First-principles data

crystal & space group & system & theory & remark & result & experiment \\
\hline
La$_{2}$Pt$_{3}$AgSn$_{4}$ & P$\bar{4}$m2 & - & MS-PBEl & - & density of states N(E) averaged over approximately E$_{F}$ ± 0.4 eV 0.440 states/eV per atom & - \\
TaW$_{3}$N$_{4}$ & P$\bar{6}$m2 & - & PBEsol & without LO-TO splitting & ω$_{max}$(Γ) 547 cm-1 & - \\
La4As2TeS & Imma & neutral Te vacancy, 32-atom cell & HSE06 & - & density of states N(E) averaged over approximately E$_{F}$ ± 0.4 eV 0.370 states/eV per atom & - \\
TaSn3S2Se6 & P2/m & sheet, 2 layers & HSE12s & doubtful & work function 5.5 eV & - \\
InCu3O2 & Cmce & (110) surface, 9.2 Å film & PBEsol & - & electron affinity χ 4.2 eV & - \\
Nb3Au & P4/mmm & (110) surface, 4.8 Å film & r2SCAN+SOC & doubtful & density of states N(E) averaged over approximately E$_{F}$ ± 0.2 eV 1.072 states/eV per atom & - \\
Y$_{3}$Pd$_{2}$Ga$_{3}$Ge & P$\bar{6}$2m & - & PET-OMat-S (machine-learned potential) & - & volume per atom 20 Å³ per atom & - \\
monoclinic LaTaO$_{4}$ & P2$_{1}$/c & Sn at the Ta position, 25% Sn doping & N12 & - & net spin magnetic moment per cell 0.999 μB; maximum site-projected spin moment 0.160 μB & - \\
Au5AgGa & P4/mmm & Li substituting for Ga, 1 in 4 & r²SCAN & - & unit-cell parameter a 4.134 angstrom; c lattice constant 7.293 angstrom; average distance from the dopant site to its 8 nearest neighbors 2.562 angstrom; atomic volume change ΔΩ/Ω$_{0}$ -1.107 % & - \\
LuScMnFe$_{3}$C$_{4}$ & C2 & - & HSE06 & - & volume per atom 10 Å³ per atom & - \\
FrNa2Cu3P2 & R-3m & - & PET-MAD-S 1.6 (machine-learned potential) & - & volume per atom 24 Å³ per atom & - \\
LaCoNiAs$_{2}$ & I$\bar{4}$m2 & - & PBEsol & - & incompressibility 113 GPa & - \\
MgZnC$_{2}$N$_{4}$ & I2$_{1}$2$_{1}$2$_{1}$ & - & PET-OMat-S (machine-learned potential) & - & polycrystalline shear wave velocity 2.725 km/s; elastic Debye temperature θ$_{D}$ 379.6 K & - \\
Cs2RuO2Cl4 & I4/mmm & (100) surface, 3.6 Å film & HISS+SOC & - & theoretical band gap 4.1 eV & - \\
open-framework Si (Si24) & - & substitutional Ag dopant (site 2 of 3), 1 out of 36 & LDA & doubtful & net spin magnetic moment per cell 0.001 μB; maximum site-projected spin moment 0.000 μB & - \\
MgZr & P4/nmm & (110) surface, 10.8 Å film & HSE06 & doubtful: it includes the strain energy of another functional's geometry & surface energy 1.4 J m-2 & - \\
Rh2PtNi & P4/mmm & Li substituting for Ni, 1 in 8 & PBEsol+DMFT & - & largest paramagnetic-state d-shell local moment at long times 0.398 μB; largest instantaneous d-shell magnetic moment 1.284 μB & - \\
SrMgAu5 & I-4m2 & (100) surface, 14.3 Å film & vdW-DF-cx & doubtful: it includes the strain energy of another functional's geometry & surface energy 1.2 J m-2 & - \\
CdIn2S2Se2 & C2 & - & HSE06 & - & theoretical largest energy gap near the Fermi level 2.144 eV; theoretical occupied-unoccupied gap 2.144 eV & CdIn2S2Se2 (phase not stated): band gap = 1.95 eV (298 K) \\
TiTaN & P3m1 & C substituting for N, 1 in 9 & MACE-MPA-0 (machine-learned potential) & - & energy of substitution 1.4 eV & - \\
InBi3SSeTe4 & Cm & - & r²SCAN & doubtful: it includes the strain energy of another functional's geometry & mixing energy relative to In$_{4}$SSeTe$_{4}$ and Bi$_{4}$SSeTe$_{4}$ in the Cm structure 13.94 meV per atom & - \\
Ba$_{3}$MgGe$_{2}$ & Ibam & (010) face, 15.3 Å thick film & HSE06 & - & ionization potential 2.1 eV & - \\
Sc$_{5}$AsSe$_{5}$ & C2/m & (100) face, 17.1 Å thick film & HSE06 & doubtful: it includes the strain energy of another functional's geometry & surface energy 1.3 J m-2 & - \\
MgYIr$_{4}$ & F$\bar{4}$3m & neutral antisite Y on the Ir sublattice, 24 atoms per supercell & r²SCAN & - & density of states N(E) averaged over approximately E$_{F}$ ± 0.4 eV 0.671 states/eV per atom & - \\
HfPt2Ni & P4/mmm & Au substituting for Ni, 12.5% Au & HSE06 & - & density of states N(E) averaged over approximately E$_{F}$ ± 0.4 eV 0.311 states/eV per atom & - \\
Ga$_{2}$Al$_{3}$N$_{3}$P$_{2}$ & R3m & Ge at the Al position (next to 1 N), 1 out of 12 & r2SCAN+D3(BJ)-ATM & - & density of states N(E) averaged over approximately E$_{F}$ ± 0.4 eV 0.092 states/eV per atom & - \\
Ba$_{4}$Sn$_{11}$Ge & Imm2 & - & MACE-MPA-0 (machine-learned potential) & - & incompressibility 36 GPa & - \\
Zr$_{4}$SnC$_{2}$Se & P$\bar{6}$m2 & - & BLYP & doubtful & density of states N(E) averaged over approximately E$_{F}$ ± 0.4 eV 0.310 states/eV per atom & - \\
Ag2InGaTe4 & I-42m & (100) surface, 6.3 Å film & HSE06 & - & mean distance to the closest neighbouring atom 2.731 angstrom; film thickness t from the outermost nuclear positions 5.686 angstrom; minimum nearest-neighbour distance 2.626 angstrom & - \\
MnFe$_{5}$Co$_{2}$ & I4/mmm & neutral B in an interstitial position, 32 atoms per supercell & PBEsol & - & density of states N(E) averaged over approximately E$_{F}$ ± 0.4 eV 1.021 states/eV per atom; degree of spin polarisation around E$_{F}$ 11.93 %; net spin magnetic moment per cell 65.72 μB; maximum site-projected spin moment 2.412 μB & - \\
ZrSnS4 & C2/m & neutral S vacancy (next to 2 Sn and 1 Zr), 36-atom cell & r2SCAN+D3(BJ) & - & theoretical largest energy gap near the Fermi level 1.273 eV; theoretical occupied-unoccupied gap 0.000 eV & - \\
FeAl$_{6}$ & Cmcm & Hf at the Al position (site 2 of 3), 1 out of 24 & HSEsol & - & density of states N(E) averaged over approximately E$_{F}$ ± 0.4 eV 0.266 states/eV per atom & - \\